crystal	symmetry	system	functional	remark	result
TiSc4N5	C2/m	rich: N	DFT-r2SCAN	-	surface energy γ of the lowest-energy face in its most stable termination at the nitrogen-rich limit 1.37 J/m²; WF of the most easily formed facet in its most stable termination at the nitrogen-rich chemical potential limit 2.55 eV
MoSr3O6	R-3	-	r2SCAN+rVV10	-	DOS effective mass of electrons m_de 3.81 mₑ; m*_DOS,h 14.08 mₑ; minimum energy separation to the next conduction band for states near the CBM 0.09 eV; smallest principal value of the conduction-band effective mass tensor 1.79 mₑ; electron effective mass in the heaviest direction 2.25 mₑ; energy separation between the CBM and the opposite-spin conduction band edge 0.00 eV
Sr4Ni3O9	P321	-	DFT-r2SCAN	the magnetic order is undecided	highest magnetic moment on any atom 1.62 Bohr magnetons; magnetisation μ_0M 0.04 T; lowest energy among non-FM spin configurations, referenced to FM 0.0 meV per magnetic atom
InHgAg6	Amm2	-	RPBE	on (011)	potential of zero charge (RPBE) -0.55 V; double-layer capacitance (RPBE) 16.1 μF/cm²
MgNiAl4	Pmma	-	DFT-r2SCAN	-	modulus of rigidity 59 GPa; Young's modulus E 146 GPa
SrBa5O6	C2/m	(131) slab	DFT-PBEsol	-	IP 3.14 eV
RhNiAs	Pnma	(110) slab, no spin	DFT-r2SCAN	-	E_vac − E_F 4.84 eV
SnHgCuAgS4	I-4	neutral V_S defect	DFT-r2SCAN	-	ΔM_tot per vacancy 0.00 Bohr magnetons